Calculated properties

1. CuDy₂B₈O₁₆ in P2₁/c, at T = 600 K: DFT (r2SCAN) median heat-carrier MFP 5.5 nm, median heat-carrier speed 2.7 km/s, median relaxation time of heat-carrying phonons 2.1 ps
2. Ni3B in Pnma, at 600 K: DFT (r2SCAN) median heat-carrier MFP 9.5 nm, median heat-carrier speed 3.0 km/s, median relaxation time of heat-carrying phonons 2.9 ps
3. urusovite (CuAlO₅As), at T = 300 K: DFT (r2SCAN) median heat-carrier MFP 76 nm, median heat-carrier speed 2.7 km/s, median relaxation time of heat-carrying phonons 21 ps
4. Al₃Pt₅ in Pbam, at T = 300 K: DFT (r2SCAN) median heat-carrier MFP 11 nm, median heat-carrier speed 1.8 km/s, median relaxation time of heat-carrying phonons 5.2 ps
5. double perovskite TaInBa₂O₆, at T = 300 K: DFT (r2SCAN) median heat-carrier MFP 14 nm, median heat-carrier speed 2.9 km/s, median relaxation time of heat-carrying phonons 6.0 ps
6. Cr₂TeO₆ in P4₂/mnm, at T = 300 K: r2SCAN+U median heat-carrier MFP 130 nm, median heat-carrier speed 4.2 km/s, median relaxation time of heat-carrying phonons 26 ps
7. wurtz-stannite CdLi₂GeO₄, at T = 600 K: DFT (r2SCAN) median heat-carrier MFP 24 nm, median heat-carrier speed 2.4 km/s, median relaxation time of heat-carrying phonons 8.1 ps
8. MnSnS3 in Pnma, at 300 K: r2SCAN+rVV10 median heat-carrier MFP 6.8 nm, median heat-carrier speed 1.8 km/s, median relaxation time of heat-carrying phonons 3.9 ps
9. MnZnGeO₄ in Pnma, at T = 300 K: r2SCAN+U median heat-carrier MFP 25 nm, median heat-carrier speed 2.9 km/s, median relaxation time of heat-carrying phonons 6.5 ps
10. GaAgTe₂ in P4̄m2, at T = 300 K: r2SCAN+rVV10 median heat-carrier MFP 16 nm, median heat-carrier speed 1.5 km/s, median relaxation time of heat-carrying phonons 11 ps
11. VCrLi₂O₄ in C2/m, at T = 600 K: r2SCAN+U median heat-carrier MFP 6.4 nm, median heat-carrier speed 4.5 km/s, median relaxation time of heat-carrying phonons 1.4 ps
12. Sn₂Ta in Fddd, at T = 300 K: DFT (r2SCAN) median heat-carrier MFP 44 nm, median heat-carrier speed 2.1 km/s, median relaxation time of heat-carrying phonons 19 ps
13. CdBr₂ in R3̄m, at T = 300 K: r2SCAN+rVV10 median heat-carrier MFP 13 nm, median heat-carrier speed 1.6 km/s, median relaxation time of heat-carrying phonons 7.5 ps
14. CdTm₂S₄ thiospinel, at T = 600 K: DFT (r2SCAN) median heat-carrier MFP 76 nm, median heat-carrier speed 2.1 km/s, median relaxation time of heat-carrying phonons 34 ps
15. Rh2O3(II)-type Fe₂O₃ in Pbcn, at T = 600 K: r2SCAN+U median heat-carrier MFP 15 nm, median heat-carrier speed 3.9 km/s, median relaxation time of heat-carrying phonons 3.5 ps
16. NbSr₃Ba₃O₈ in R3̄m, at T = 300 K: DFT (r2SCAN) median heat-carrier MFP 6.3 nm, median heat-carrier speed 2.0 km/s, median relaxation time of heat-carrying phonons 3.5 ps